PBEsol+DMFT run on V₃Al intermetallic (P4/mmm) finished: largest paramagnetic-state d-shell local moment at long times = 0.245 μB, highest instantaneous on-site magnetic moment of the d electrons = 1.931 μB, quasiparticle mass renormalization = 1.294
r2SCAN meta-GGA run on CuAlW2O8 (C2/c) (remark: doubtful) finished: hole eff. mass (directional harmonic avg.) = 3.009 m₀